Within RPBE on rescaled r2SCAN geometries, a free-standing 1.06 nm thick (100) film of TiN [Fm-3m] (5 atomic layers, with 5.6 H atoms/nm² adsorbed in an ordered layer on the top face, 300 K, current along [001]) (remark: not checked against measurements) is found to have a ballistic conductance divided by width (G_b/W) of 13.8 G₀/nm, a ballistic conductance normalised to cross-sectional area of 1.00 ×10¹⁵ S/m², a specific ballistic conductance (G/A) divided by its bulk value of 0.910, a conductivity relative to bulk at the same constant relaxation time of 0.817 and a G_bal/G_bal,clean along the same crystal direction of 0.862.

A freestanding 1.27 nm (110) film of zirconium trialuminide [I4/mmm, No. 139] (D0₂₃ structure, 9 atomic layers, Al-terminated on both faces, 300 K, current along [1-10]) was studied in RPBE on rescaled r2SCAN geometries (remark: not checked against measurements), where its ballistic conductance divided by width (G_b/W) equals 4.12 G₀/nm, its ballistic conductance normalised to cross-sectional area equals 0.248 ×10¹⁵ S/m², its specific ballistic conductance (G/A) divided by its bulk value equals 0.588 and its conductivity relative to bulk at the same constant relaxation time equals 0.334.